Task: estimate the r2SCAN+rVV10 result for H2 adsorbed on a full inhibitor layer of benzotriazole (bound by benzotriazole + OH* → C6H4N3* + H2O; 3.6 per nm²) on amorphous Al₂O₃ film surface with an areal OH density of 7.2/nm² (1.11 nm² supercell) (remark: this method missed its lab check on layers' densities and losses; includes a surface proton's move; one patch of a glass that a learned potential made; the slab has a lower form).
Answer: non-dissociative adsorption energy (negative if bound) -0.18 eV

Q: What does PBE0-D3(BJ) give for the gas-phase reaction SbH2(NH2) → SbH + NH3 (remark: not checked against measurements; the products need a change of spin)?
A: The enthalpy of activation at 298 K (one step) is 181.0 kJ mol⁻¹ and the entropy of activation at 298 K and 1 bar (one step) is 2 J/(mol K).

Task: estimate the PBEsol result for wurtzite GaN with 8.33% Zn and 8.33% Ti on the cation sublattice (zero stress, one Ga₄₀Zn₄Ti₄N₄₈ SQS supercell, best unconstrained minimum-energy path found for switching 48 f.u.) (remark: not checked against measurements).
Answer: polarisation switching barrier 97.5 meV per formula unit

Q: What does HSE06 give for N on O's site in amorphous InGaZnO4 (cooled at 3 K/ps) (at an O site originally bonded to Ga at 1.89 Å, Ga at 1.89 Å, Ga at 1.92 Å) (remark: a learned potential made the glass; not checked against measurements, and a related check on crystals missed; one site in one model)?
A: The energy of the oxygen vacancy filling reaction with half a molecule of N₂ (defect charge 0 unfilled and -1 filled, Fermi level at the conduction band minimum, negative if favoured) is -0.13 eV and the energy of the oxygen vacancy filling reaction with half a molecule of N₂ (defect charge +2 unfilled and -1 filled, Fermi level at the conduction band minimum, negative if favoured) is 1.46 eV.

Task: estimate the r2SCAN+rVV10 result for polar o-HfO₂ with 3.12% of the cations replaced by Ba and 1.56% of the O sites left vacant as compensation ((111)-oriented film at -2% biaxial strain, single Hf₃₁BaO₆₃ special quasirandom structure, lowest unconstrained polarization-switching path found for 32 formula units) (remark: not checked against measurements).
Answer: polarisation switching barrier 29.5 meV per formula unit

Task: estimate the transition-state theory on optB88-vdW//r2SCAN+rVV10 result for the reaction HfCl4 → HfCl3* + Cl* at a full inhibitor layer of bis(dimethylamino)dimethylsilane (bound by SiMe2(NMe2)2 → SiC6H17N2* + ½ H2; 0.7 per nm²) on bare Co(0001) surface (A = 1.47 nm², P = 10 Pa) (remark: not checked against measurements; the product can fall back, so it assumes a further step that takes 1 s; with estimated vibrations).
Answer: log10 of the net rate per site in s⁻¹ at 150 °C, ignoring competing reactions 1.4, log10 of the net rate per site in s⁻¹ at 250 °C, ignoring competing reactions 1.3 and log10 of the net rate per site in s⁻¹ at 350 °C, ignoring competing reactions 1.3

Q: What does r2SCAN+rVV10 give for monoclinic ZrO₂ (P21/c) alloyed with Ge and Ti at 3.12% and 3.12% of the metal sites, respectively (zero external stress, random alloy modelled by one Zr₃₀GeTiO₆₄ SQS)?
A: The mean Bader net atomic charge on germanium is 2.51 e, the mean Bader net atomic charge on zirconium is 2.68 e, the mean Bader net atomic charge on titanium is 2.35 e and the mean Bader net atomic charge on oxygen is -1.33 e.

Task: estimate the RPBE//rev-vdW-DF2 result for NH₃(ads) → NH₂(ads) + H(ads) on Si-terminated IrSi(011) (axes b < a < c) (remark: not checked against measurements).
Answer: reaction energy relative to isolated adsorbed species, without coadsorbate interactions 0.01 eV